DFT results

HfZrSe4 (space group R-3m) was studied in DFT (PBEsol), where its volume equals 21 Å³/atom. TaNb2N3 (space group #38) was studied in DFT (PBE) (remark: doubtful: it includes the strain energy of another functional's geometry), where its formation energy equals -1.2 eV/atom. PbSiAs2 (space group #160) was studied in rVV10, where its lattice constant a equals 3.965 Å, its lattice constant c equals 26.35 Å, its density equals 5.350 g/cm³ and its mean distance to the nearest neighbour equals 2.507 Å. ScInO3 (space group #12) was studied in SCAN (remark: doubtful: it includes the strain energy of another functional's geometry), where its formation energy equals -2.8 eV/atom. Mg2ZrVS6 (space group #146) was studied in PET-OMat-S (machine-learned potential), where its volume equals 20 Å³/atom. Within DFT (PBEsol), Hg3PO4I (space group #198) is found to have a density of 8.807 g/cm³, a mean distance to the nearest neighbour of 1.953 Å, a lattice constant a of 8.533 Å and a mean distance from the I site to its 3 nearest neighbours of 2.925 Å. PdNi6Cu2Sn3 (space group #164) was studied in DFT (PBE), where its density of states within about 0.4 eV of the Fermi level equals 0.598 states/eV per atom. Fe2RuPd2Ni3 (space group #25) was studied in DFT-LDA, where its density of states within about 0.2 eV of the Fermi level equals 1.228 states/eV per atom, its spin polarisation near the Fermi level equals -4.92 % and its largest spin moment on one atom equals 3.022 μB. VAl2Ge (space group #123) was studied in SevenNet-l3i5 (machine-learned potential), where its volume equals 15 Å³/atom. Within DFT (PBE), Ba3ZrTi2O9 (space group #35) (remark: doubtful: it includes the strain energy of another functional's geometry) is found to have a formation energy of -3.1 eV/atom. Within rev-vdW-DF2, Os3NiSb3As5 (space group #6) (remark: doubtful) is found to have a density of states within about 0.4 eV of the Fermi level of 0.277 states/eV per atom. ordered PbS0.5Se0.5 (space group #25) was studied in DFT (r2SCAN) (remark: doubtful), where its hole mass (harmonic mean over directions) equals 0.144 m_e.